Q: What does GGA-PBEsol give for a Ru2NbTi(110) slab in P4/mmm, tetragonal (4.3 Å slab) (remark: doubtful)?
A: The average DOS within approximately ±0.2 eV of the Fermi level is 0.849 states/eV per atom.

Task: estimate the PBE+rVV10L result for a (10-10) film of NbN (about 10 Å thick).
Answer: average DOS within approximately ±0.2 eV of the Fermi level 0.500 states/eV per atom